{"compound": "VHfSi₄C₆", "space_group": "No. 8", "method": "DFT-r2SCAN", "mean distance d_avg of the 4 nearest atoms from the V site [angstrom]": 2.009}
{"compound": "V₂WO₆", "space_group": "No. 5", "method": "DFT-PBEsol", "remark": "not the ground state", "mean distance d_avg of the 4 nearest atoms from the V site [angstrom]": 1.827}
{"compound": "Sn₃VS₄Te₄", "space_group": "No. 5", "method": "DFT-PBEsol", "mean distance d_avg of the 4 nearest atoms from the V site [angstrom]": 2.327}